Crystal; Symmetry; Functional; Mean atomic volume [Å^3/atom]
orthorhombic Hg·NH₃; Aem2, no. 39; r²SCAN+rVV10; 11